Computed values

formula; symmetry; system; theory; remark; result
(001) surface of antipolar orthorhombic (Pbca) Hf0.5Zr0.5O2; -; long axis a, with water at a chemical potential of -1.5 eV from a free molecule's energy at 0 K, lowest termination found; r²SCAN+rVV10; this method missed its lab check; surface energy 1.55 J/m²
(21-30) 180° domain wall in wurtzite GaN; -; an IDB* with a kink every 2½ cells, whose step moves those kinks, at +4% biaxial strain across the polar axis; r²SCAN+rVV10; -; "Ga mean bond length (domain interior) 1.985 Å; mean Ga bond length at the domain wall 1.982 Å; Ga mean bond length (moving domain wall, transition state) 1.990 Å"
an isolated pair of neutral Cl and Sr atoms; -; lowest electronic state found, classical scattering by the repulsive part of the potential, by centre-of-mass energy; scalar-relativistic ωB97M-V; not checked against measurements; "transport cross-section σ_tr at E = 100 eV 4.28 Å²; transport cross-section σ_tr at E = 300 eV 2.48 Å²; transport cross-section σ_tr at E = 1000 eV 1.18 Å²; transport cross-section σ_tr at E = 3000 eV 0.561 Å²"
gas-phase dissociative ionization e⁻ + HfCp2Cl → HfCpCl + Cp⁺ + 2 e⁻; -; -; r²SCAN-D4//ωB97X-D3(BJ); "not checked against measurements; a ground state's spin is unsure"; thermochemical threshold at 0 K 12.69 eV
alpha-Al2O3; R-3c; F on O's site next to a vacancy of O, in the lowest form on its migration path; DD-r²SCAN; "a rival form or path lies close; not checked against measurements"; "relaxation volume for q = +1, E_F at the VBM -0.2 Å3; relaxation volume for q = +1, E_F at the CBM 7.8 Å3"
SiOCH, modeled as methylated amorphous SiO2 with 2.8 Si-CH3 and 1.4 OH per nm²; -; "reaction C4H12NSi* + NH3 → C4H14N2Si + H* at a full inhibitor layer of bis(dimethylamino)dimethylsilane (bound by SiMe2(NMe2)2 + H* → SiC4H12N* + C2H7N; 0.7 per nm²), 1.45 nm² cell"; ωB97M-V//r²SCAN+rVV10; "r2SCAN+rVV10 missed its lab check on layers' densities and losses; one patch of a glass that a learned potential made; the slab may have a lower form"; "activation barrier from the adsorbed state 1.51 eV; transition-state energy relative to the separated reactants 1.14 eV; reaction energy with the products still adsorbed, referenced to the separated reactants 0.29 eV; energy of the separated products relative to the separated reactants 1.20 eV; desorption energy of the gaseous by-product 0.91 eV"
c-Si; -; Zn_Si–In_Si pair, charge 0, spin 1/2, about Cs symmetry, nucleus: Si with 1 Zn at 2.32 Å and 3 Si at 2.33 to 2.36 Å, 4.07 Å from the atom with the most spin; DD-PBE0 on HSE06 geometries; the cell is far too small for this state; site spin magnetisation (Voronoi-cell integration) 0.003 electrons
F_O defect in a-Ga-Zn-O (Ga/Zn = 1/2); -; at an O site originally bonded to Ga at 1.89 Å, Zn at 1.96 Å, Zn at 2.01 Å, Zn at 2.02 Å, Fermi level at the conduction band minimum, against ½F2 and ½O2; r2SCAN; "a learned potential made the glass; not checked against measurements; one site in one model"; ΔE_f (charge +1) -1.00 eV
missing N atom near the SiO2-on-Si3N4 interface; -; 3.1 Å into the amorphous Si3N4 from interface 1, at a site bonded to 3 Si; HISS; "one site in one model; a metastable level in HSE06; the glass itself may hold the carrier; a nearby site is lower; a lower state of another sort isn't counted; the same calculation in HSE06 missed its lab check"; ε(-1/-2) − E_VBM, a-Si3N4 4.52 eV
hydroxylated monoclinic ZrO2 (-111) facet with 4.5 μ-OH groups per nm²; -; "Si atom (in C3H9Si; bonded to 3 C, and to O of the surface) of reacted SiMe3Cl (split into C3H9Si (on O) and Cl (on Zr)), coverage 0.75 per nm²"; r²SCAN+rVV10; other products may be lower; "distance from Si to its nearest bonded C neighbour 1.86 Å; Si-C bond length (max) 1.87 Å; Si–O bond length to the surface 1.70 Å; height relative to the topmost heavy atom of the surface before adsorption 1.8 Å"
the gas-phase dissociative ionization e⁻ + NEtMe → C2H5 + NMe⁺ (rearranged) + 2 e⁻; -; parent molecule: ethylmethylaminyl radical; ωB97M-V//ωB97X-D3(BJ); not checked against measurements; thermochemical threshold at 0 K 10.66 eV
AlN2Ti; I41/amd; Mo_Al, an ordered alloy; r2SCAN; not checked against measurements; heat of solution of molybdenum (references: bulk Mo and bulk Al) 1.18 eV
clean (0001)-oriented β-Si3N4 slab; -; "etch step *NH2 + *NH → *N + NH3(g) (NH3 forming from NH2 and a neighbouring NH; once the site has reacted with 3 HF), 1.50 nm² cell"; RPBE//r²SCAN+rVV10; "not checked against measurements; the initial surface may have a lower form; the surface is metastable, as it has a lower form"; "E_act 0.93 eV; reverse activation barrier relative to the adsorbed products 1.18 eV; overall activation energy with desorption included, taken as the largest climb from any state to a later one 1.35 eV"
F occupying the oxygen site in a-InGaZnO4; -; at an O site originally bonded to Ga at 1.93 Å, Zn at 1.95 Å, Ga at 1.97 Å; r2SCAN; "a learned potential made the glass; not checked against measurements; one site in one model; includes a lasting rearrangement of the glass"; (+/−) charge transition level below the CBM -1.15 eV
SiBr2Cl adsorbed on Mo/Si-terminated tetragonal MoSi2(110); -; -; r²SCAN+rVV10//rev-vdW-DF2; the same calculation in rev-vdW-DF2 missed its lab check; formation energy relative to HCl(g), SiH4(g), HBr(g) and H2(g) -4.41 eV
B4OsY; Pbam; r2SCAN structure, axes c < a < b; r²SCAN with spin–orbit coupling; -; ⟨v_F⟩ 4.80 ×10⁵ m/s
B2 RuAl; Pm-3m; Hf on Ru's site; RPBE; not checked against measurements; one third of the trace of the isotropic elastic dipole tensor, Tr(P)/3 (positive if the defect expands the lattice) 12.4 eV
2H-MoS2; P63/mmc; Ga_Mo; DD-RSH-CAM; this method missed its lab check; "(0/−) charge transition level above the VBM 0.44 eV; (0/−) charge transition level below the CBM 1.02 eV"
bare Ru(0001); -; "surface Ru atom (bonded to H and 9 Ru; level with the adsorbate-free surface's top heavy atom; one of 4 alike) beside reacted SiH3 (split into SiH (on Ru) and 2 × H (on Ru)), coverage 0.99 per nm²"; r²SCAN on r²SCAN+rVV10 geometries; other products may be lower; "ground-state partial charge on Ru from Bader analysis 0.01 e; QTAIM charge of Ru in the presence of the core hole, including the hole's charge -0.28 e"
interstitial H atom beneath the Ir(111) surface; -; the most weakly bound atom of an adsorbed layer of 10.3 H atoms/nm² (6 per cell), with the others left on the surface, most stable site 2.15 to 4.3 Å deep; BEEF-vdW on rescaled rev-vdW-DF2 geometries; the same calculation in rev-vdW-DF2 missed its lab check on pure metals; ΔE relative to on-surface H 1.36 eV
amorphous SiOCN containing 11 atomic percent hydrogen (modeled as Si40O40N18C10H14); -; reaction Si-C + NH3 → Si-NH2 + H-C of one molecule with one Si-C bond, at one 1.88 Å bond picked as typical, with the attacked Si bonded to 2 O, 1 N and 1 C, and the leaving C to 2 H and 2 Si at angles of 106°, 106° and 129° to the bond; rev-vdW-DF2 on r²SCAN+rVV10 geometries; "barely checked against measurements; the glass is a bond-switching model; probably about 0.2 eV too low, to judge by coupled cluster on molecules"; "E(TS) − E(free molecule) − E(empty glass) 2.16 eV; reaction barrier measured from the molecule's most stable state beside the bond 2.09 eV"
molybdenum–N(CH3)2 fragment on the Si-terminated Mo5Si3(110) surface; -; -; rev-vdW-DF2; this method missed its lab check; formation energy ΔE_f with respect to solid molybdenum and gaseous CH4, NH3 and H2 1.81 eV
polar dissociation of an isolated RhH(PF3) molecule to RhH⁺ and PF3⁻ by electron impact; -; -; B2GP-PLYP-D3(BJ)//ωB97X-D3(BJ); not checked against measurements; thermochemical threshold at 0 K 11.16 eV
gaseous MoH; -; name: molybdenum monohydride; r²SCAN-D4//ωB97X-D3(BJ); "not checked against measurements; a ground state's spin is unsure"; "EA (adiabatic) 0.36 eV; vertical photodetachment energy of the anion 0.36 eV"
amorphous HfO2 with 6.7×10¹⁴ OH/cm²; -; "MoO2Cl2 adsorbed on a full inhibitor layer of trimethoxy(propyl)silane (bound by Si(nPr)(OMe)3 + H* → SiC5H13O2* + CH4O; 2.5 per nm²), less one molecule per cell,, 1.19 nm² cell, gas at 10 Pa"; transition-state theory on r²SCAN+rVV10; "not checked against measurements; one patch of a glass that a learned potential made; with estimated vibrations"; log10 of the equilibrium fractional coverage of the molecular (non-dissociated) precursor state at 400 °C, ignoring its reactions -1.7
W(CO)3(PH3)⁻ formation through loss of neutral CO in DEA to gaseous W(CO)4(PH3); -; -; ωB97M-V//ωB97X-D3(BJ); not checked against measurements; thermochemical threshold at 0 K 0.44 eV
gas-phase dissociation Si(OtBu)3 → Si(OtBu)2 + OtBu; -; -; ωB97M-V//ωB97X-D3(BJ); not checked against measurements; BDE(0 K) 2.82 eV
wurtzite InN; P63mc; Al on In's site, with the pure elements as reservoirs; HSE06; "an unsure finite-size correction; not checked against measurements"; "formation energy for E_F in the middle of the band gap -2.60 eV; preferred defect charge q with the electron chemical potential at mid-gap 0.00 e; E_form at the VBM (q = 0) -2.60 eV"
zircon-type O4SiZr; -; H_i–V_O pair, charge -1, C1 symmetry, atom: the defect's H, with 2 Zr, 3 O and 1 Si as neighbours; r2SCAN; -; "single-atom spring constant k_max along the stiffest direction with all other atoms clamped 7.99 eV/Å²; intermediate principal value of the onsite force-constant tensor Φ_ii (all other atoms clamped) 4.09 eV/Å²; lowest eigenvalue of the single-atom Hessian (all other atoms frozen) 3.03 eV/Å²; ΔZPE (H − D, harmonic approximation) 61 meV"
CHCCHCCH adsorbed on the Mo(110) surface; -; -; rev-vdW-DF2; -; "shortest C–Mo bond length between adsorbate and surface 2.16 Å; d(C–H) in the adsorbate 1.10 Å; maximum C-C bond length within the adsorbate 1.46 Å"
4H-CSi; -; Ti_C, 4H polytype, hexagonal (h) C site, charge +2, Ti relaxed off the site, like an interstitial beside a vacancy; r2SCAN; -; "minimum principal value of the onsite force-constant tensor Φ_ii of the titanium atom 20.1 eV/Å²; on-site IFC of Ti (intermediate axis) 28.0 eV/Å²; on-site spring constant k_max of titanium in the direction of greatest stiffness 32.0 eV/Å²"
O interstitial in an amorphous In-Zn mixed oxide (In:Zn = 1:3 by moles of metal); -; at a site where it rests at charge 0 as a peroxide ion, with O bonded to Zn at 2.06 Å, Zn at 2.06 Å, In at 2.40 Å, and O bonded to Zn at 1.96 Å, Zn at 2.16 Å, Zn at 2.24 Å; DD-PBE0; "a learned potential made the glass; not checked against measurements, and a related check on crystals missed; one site in one model; includes a lasting rearrangement of the glass"; "(0/2−) charge transition level below the CBM 0.98 eV; (0/2−) charge transition level above the VBM 1.86 eV"